{"compound": "ordered In0.2Al0.8N", "space_group": "I-4m2", "method": "PBEsol", "volume [Å³/atom]": 11.4}
{"compound": "intermetallic Mg2ZnNi", "space_group": "P4/mmm", "method": "rMS-RPBEl", "volume [Å³/atom]": 15.9}
{"compound": "intermetallic TiTaMo2", "space_group": "Pmmm", "method": "r²SCAN+SOC", "N(E) within ~0.2 eV of E_F [states/eV per atom]": 1.097, "average v_F [10⁵ m/s]": 4.678}
{"compound": "hafnia", "space_group": "Pca2_1", "system": "under uniaxial strain of +0.5% in the [100] direction", "method": "PBEsol", "lowest optical-branch frequency at the BZ center (negative for an imaginary mode) [1/cm]": 119.7, "directionally averaged lattice thermal conductivity κ_L at 300 K [W/m-K]": 10.90, "Tr(κ_L)/3 at 300 K with zero isotopic mass variance [W/m-K]": 10.94, "experiment": "unstrained HfO2 (monoclinic, P21/c): thermal conductivity 1.14 W/(m K)"}